When polar orthorhombic (Pca21) Hf₀.₅Zr₀.₅O₂ with Mn on 3.12% of the cation sites and compensating vacancies on 1.56% of the O sites (zero stress, one Zr₁₆Hf₁₅MnO₆₃ special quasirandom structure (SQS)) is calculated with GGA-PBEsol, the mean static permittivity (at fixed strain) is 24.3, the static permittivity along the long axis a (at fixed strain) is 21.2, the static permittivity along b (at fixed strain) is 26.1 and the static permittivity along the polar axis c (at fixed strain) is 25.5. When bis(1-dimethylamino-2-propoxo)copper adsorbed on bare Cu(111) (intact molecule, surface coverage 0.67 nm^-2) is calculated with r²SCAN+rVV10 (remark: partly dissociated, with a bond stretched by over 18%), the net Bader charge on the adsorbate is -0.45 e, the work function change on adsorption is -1.61 eV and the magnitude of the adsorbate's Hirshfeld spin moment is 0.00 μB. When the etch step (*O)3Si(OCH3) + HF(g) + H2O(g) → (*O)2SiF(OCH3) + *OH + H2O(g) (HF breaking the Si-O back bond, with H2O as the proton's relay) on (101)-oriented α-cristobalite SiO₂ with 4.9 single surface silanol groups per square nanometer (1.63 nm² surface cell) is calculated with HSE06-D3(BJ)//r²SCAN+rVV10 (remark: not checked against measurements; the product is barely a minimum), the reaction energy (from the separated reactants to the adsorbed products, before desorption) is -0.13 eV. We ran r²SCAN+rVV10 on the etch step *WF3 + *F → WF4(g) (the W is an adatom, and takes F from the terrace) on W(110) + 0.9 F nm⁻² (terrace) (1.13 nm² surface cell) (remark: not checked against measurements) and found that its reaction energy (to the adsorbed products, before desorption) is 0.32 eV. We ran DD-PBE0 on HSE06 geometries on the aluminum–vacancy complex (AlGa–VGa) in InGaZnO₄ [P2/m] (Ga and Zn ordered in rows, charge -2, spin 1/2, about Cs symmetry, nucleus: O with 1 Al at 1.83 Å and 2 Zn at 2.08 Å, with the most spin) and found that its isotropic ¹⁷O hyperfine coupling a is -57.3 MHz, its axial ¹⁷O hyperfine coupling b (A∥ = a + 2b) is -120 MHz, its quadrupole coupling eQVzz/h of ¹⁷O is -11.8 MHz and its net spin on the atom (in its Voronoi cell) is 0.786 electrons. We ran TASK on oxygen vacancy near the HfO₂/GaN(0001) interface (2.5 Å inside the a-HfO₂ layer, measured from interface 1 with the Ga-face (0001) of GaN, site bonded to 3 Hf atoms) (remark: one site in one model; the defect moves or rebonds away from this site; a lower structure may be missing; the same calculation in HSE06 missed its lab check) and found that its effective correlation energy U (charge +1) is -1.01 eV. We ran r²SCAN-D4//ωB97X-D3(BJ) on gaseous IrBr (name: iridium monobromide) (remark: not checked against measurements; includes a large, rough spin-orbit shift) and found that its vertical electron affinity is 1.86 eV. When the ionizing electron–Pb(OH)₃ collision producing Pb(OH)₂ + OH⁺ + 2e in the gas phase is calculated with r²SCAN-D4//ωB97X-D3(BJ) (remark: not checked against measurements), the thermochemical threshold energy at 0 K is 14.08 eV.